Calculated properties

| crystal | symmetry | case | theory | remark | result |
|---|---|---|---|---|---|
| stepped Ru(10-15) with one Ru atom at a depth of 2.3 Å replaced by H | - | H off-centre in the vacancy, vacancy formation energy included | RPBE on rescaled rev-vdW-DF2 geometries | the same calculation in rev-vdW-DF2 missed its lab check on pure metals; metastable, as the impurity lies lower away from the site | replacement energy of Ru by H, with ½ H2(g) as the H source and solid Ru as the Ru reservoir 1.96 eV; seg. energy (ref. like site at depth 3.9 Å, negative favors this site) -0.50 eV |
| Si(100)-(2×1) surface with all dimers doubly occupied by Cl (one per dimer atom) | - | one impact of a neutral 50 eV Xe atom, 0° incidence (along the normal), aimed 0.1 Å from the top Si atom, passing an Cl 1.9 Å above the top at 0.75 Å and an Si at the top at 0.10 Å, slab temperature 0 K, at the time the force on the projectile peaks | PBEsol on r²SCAN geometries | not checked against measurements; one trajectory, not a mean | potential energy referenced to the undisturbed surface and a distant projectile 10.53 eV |
| ZrN (zirconium(III) nitride) | Fm-3m | Fe dopant at an Zr lattice site, cation-plane coherent TB on (111), | PBEsol on r²SCAN geometries | not checked against measurements; the reference site may not be converged | E_seg at the site nearest the fault plane, negative for binding 0.377 eV; segregation energy at the lowest-energy site near the fault (negative = bound) 0.035 eV |
| Sn on Ga's site near the interface of amorphous HfO2 on amorphous InGa3Zn2O8 | - | 0.4 Å into the amorphous InGa3Zn2O8 from interface 2, at a site bonded to 4 O | TASK | one site in one model; shallow levels aren't counted | thermodynamically stable charge state with E_F at the valence band maximum of amorphous InGa3Zn2O8 1 e; stable defect charge for the Fermi level at the bottom of the conduction band of amorphous InGa3Zn2O8 -1 e |
| single-layer CuLaP2S6 with the CuInP2S6 structure | - | relaxed from a polar start, dipole pointing down | HSE06 on r²SCAN+rVV10 geometries | not checked against measurements; another form is lower than the polar one | 2D electric polarization along the upward surface normal -0.410 pC/m; electrostatic potential difference (top vacuum minus bottom vacuum) -0.046 V |
| pristine (0001) facet of β-phase Si3N4 | - | C atom (bonded to 3 H and N; C-N 1.49 Å) of intact adsorbed Hf(NEtMe)4, areal coverage of 0.67 per square nanometer | r²SCAN ΔSCF on r²SCAN+rVV10 geometries | its lab check passed, but had no case like this; the surface is metastable, as it has a lower form; partly dissociated, with a bond stretched by over 18% | C 1s binding energy (referenced to the vacuum level of the adsorbate-free surface, calibrated to one measured line) 290.42 eV |
| CH3NC(CH3)N* → CH3CNCH3* + N* on the Sc/Si-terminated ScSi(010) surface (lattice constants c < a < b) | - | - | optB88-vdW//rev-vdW-DF2 | not checked against measurements | reaction energy at infinite separation of the adsorbed species 0.50 eV |
| (2×1) phase of H-covered Ge(001) | - | reaction SnH4(g) + H* → SnH3* + H2(g) (exchange with a surface group; the two bonds swap partners) at a surface Ge atom, in-plane supercell area 2.56 nm² | transition-state theory on r²SCAN+rVV10 | not checked against measurements | log10 r (r in s⁻¹ per free site), from the gas phase at 1 Torr and 300 °C -10.3; log10 r (r in s⁻¹ per free site), from the gas phase at 1 Torr and 400 °C -8.3; log10 r (r in s⁻¹ per free site), from the gas phase at 1 Torr and 500 °C -6.8; log10[k(300 °C)/s⁻¹], starting from the adsorbed state -2.4; log10[k(400 °C)/s⁻¹], starting from the adsorbed state -0.3; log10[k(500 °C)/s⁻¹], starting from the adsorbed state 1.3 |
| bixbyite yttrium sesquioxide | - | Si-for-Y substitution, Y site, CN = 6 (O), d_avg = 2.28 Å, M = 0 μB (q = -1), 1 μB (q = -2), metastable at q = -1 | r2SCAN meta-GGA | it has rearranged away from the named sites; such values missed their lab check | structural relaxation energy of the q = -1 state from the atomic positions of the q = -2 state 0.99 eV; S (q = -1, from the q = -2 geometry) 26; ħω_eff, charge state q = -1, along the -1/-2 configuration coordinate 32 meV; structural relaxation energy of the q = -2 state from the atomic positions of the q = -1 state 0.98 eV; S (q = -2, from the q = -1 geometry) 25; ħω_eff, charge state q = -2, along the -1/-2 configuration coordinate 32 meV |
| amorphous indium-zinc oxide (1:3 In:Zn) | - | Zn atom (bonded to 4 O; 3.99 Å from the defect) at an O vacancy holding one H (charge -1; as H on metal; the missing O was bonded to 3 In and 1 Zn; nearest metals In at 1.6 Å, In at 2.0 Å, Zn at 2.3 Å, In at 2.7 Å and In at 3.6 Å) | LAK on r²SCAN geometries | such values missed their lab check; a learned potential made the glass; it may ionize in a larger cell; metals trap two of the electrons, and in HSE06 such forms are almost never as stable as charge +1 | ⁶⁷Zn quadrupole coupling constant (C_Q) 20.6 MHz |
| Y,Ta-codoped polar orthorhombic HfO2 (Pca2₁) with 6.25% Y and 6.25% Ta on the cation sites | - | biaxially strained (+2%) (001) film, single Hf28Y2Ta2O64 SQS, coherent polarization reversal by exchange of the polar and nonpolar spacer layers | r2SCAN meta-GGA | not checked against measurements | polarization switching barrier 5.6 meV per formula unit; ΔE between final and initial polarization states, E_final − E_initial, with dopants kept on their original sites -2.2 meV per formula unit; spontaneous polarization P_s (half the switched charge along c) 42.6 μC/cm2 |
| reactant complex of the gas-phase ligand exchange MoO2(acac)2 + BH3 → MoH(O)2(acac) + BH2OC(CH3)(CHC(CH3)(O)) | - | singlet; acac: acetylacetonate | ωB97X-D3(BJ) | - | molar entropy at 298 K and 1 bar referenced to the isolated reactants -145.9 J/(mol K); O–B bond length (additional bond between the reactants) 1.58 angstrom; O-B Mayer bond order (extra bond between the reactants) 0.56; Hirshfeld group charge Q of the atoms originating from the first reactant 0.38 e |
| Ru substituting for Al at the Σ11 (113)[1-10] symmetric tilt grain boundary in L12 Al3Sc | - | substituting on the most compressed Al site, one solute atom per 1.11 nm² | r2SCAN meta-GGA | not checked against measurements | solute segregation energy, referenced to a substitutional site in bulk Al3Sc (negative values favour segregation) 0.27 eV |
| pristine GaN(10-10) | - | O atom (in C3H7O; bonded to C, and to Ga of the surface) of reacted iPrOH (split into C3H7O (on Ga) and H (on N)), areal coverage of 1.01 per square nanometer | PBEsol ΔSCF on r²SCAN+rVV10 geometries | not checked against measurements; other products may be lower | O 1s core-level shift (CLS) vs. O bonded to H and C in gas-phase iPrOH -3.13 eV |
| Zn4SeS3 | P-43m | C on S's site, an ordered alloy, with the pure elements as reservoirs | r²SCAN with HSE06 band edges | not checked against measurements | formation energy for E_F in the middle of the band gap 5.65 eV; most stable charge state with the Fermi level at midgap -1 e |
| single Co adatom on Al(111) with Zn in a quarter of its top layer | - | - | transition-state theory on r²SCAN+rVV10 | not checked against measurements; a lower site may have been missed; the adatom is metastable, as it's lower once it enters or rearranges the surface; functionals disagree on its spin; the added element's arrangement is assumed | per-path rate constant for hopping in the lowest-barrier direction at 25 °C 3.7e+09 s⁻¹; per-path rate constant for hopping in the lowest-barrier direction at 100 °C 1.6e+10 s⁻¹; per-path rate constant for hopping in the lowest-barrier direction at 250 °C 7.9e+10 s⁻¹; per-path rate constant for hopping in the lowest-barrier direction at 400 °C 1.9e+11 s⁻¹ |